According to r2SCAN meta-GGA, Al6PAs5 [C2] has a computed energy gap of 1.7 eV. At the DFT (PBEsol) level, a (110) film of intermetallic LaPt (ca. 13 Å thick) shows a work function of 3.3 eV. According to r2SCAN meta-GGA, a Ga_In center in D019 Ti3In (on 1 of 6 sublattice sites) has an electronic density of states near the Fermi level (within about 0.4 eV) of 1.101 states/eV per atom. According to PET-OMAD-S (machine-learned potential), ordered Ta0.5Nb0.5W2 [P-1] has a B0 of 247 GPa. At the r2SCAN meta-GGA level, In2AlN2As(100) surface [Imm2] (7.3 Å thick film) shows a mean nearest-neighbour (NN) spacing of 2.025 angstrom, a slab thickness between the outermost nuclei of 6.929 angstrom and a separation of the closest pair of atoms of 1.779 angstrom. At the MS-PBEl level, the (110) surface of Zr2VN2 [C2/m] (8.2 Å film) shows an electronic density of states near the Fermi level (within about 0.2 eV) of 0.586 states/eV per atom. At the HSE06 hybrid DFT level, a B_Al center in B2 CoAl (x_B = 12.5%) (remark: doubtful: the k-mesh, or the interpolation on it, may be too coarse) shows an electronic density of states near the Fermi level (within about 0.4 eV) of 0.264 states/eV per atom. According to PBE0, an I_Se center in chalcopyrite CuBSe2 (on 1 of 16 sublattice sites) has a computed width of the largest electronic gap close to EF of 1.671 eV, a computed E_LUMO − E_HOMO of 1.671 eV, a total spin magnetic moment of the cell of 1 Bohr magnetons and a largest local spin magnetic moment μ_spin of 0.230 Bohr magnetons.